Calculated properties

Crystal & Symmetry & Case & Method & Result \\
\hline
RuCoNiAl & - & (100) surface slab, thickness: approx. 7 Å & vdW-DF-C09 & calculated band gap 0.00 eV \\
MgMn$_{2}$P$_{2}$O$_{8}$F$_{2}$ & P1 & - & LAK & largest spin moment on one atom 3.749 μB \\
Mn$_{2}$IrRh$_{2}$PtAlGa & I2$_{1}$2$_{1}$2$_{1}$ & - & WC & density of states within about 0.4 eV of the Fermi level 0.392 states/eV per atom; spin polarisation near the Fermi level 36.70 %; largest spin moment on one atom 3.549 μB \\
Cs$_{2}$NaCrF$_{6}$(110) & Fm$\bar{3}$m & 6.1 Å thick layer & hybrid DFT (HSE06) & electron affinity 1.45 eV \\